DFT results

hydroxylated m-HfO2(-111) slab with 2.3 singly coordinated and 2.3 bridge-bonded OH groups per nm² of surface, surface Hf atom (bonded to 6 O, and to Cl of the adsorbate; 1.5 Å below the adsorbate-free surface's top heavy atom; one of 2 alike) beside reacted SiMeCl3 (split into CH3Cl2Si (on Hf and O) and Cl (on Hf)), surface coverage 0.76 nm⁻² by PBEsol ΔSCF on r²SCAN+rVV10 geometries (remark: its lab check passed, but had no case like this; other products may be lower; less sure for a transition metal in a compound) => Hf 4f7/2 core-level shift with respect to the substrate line 0.08 eV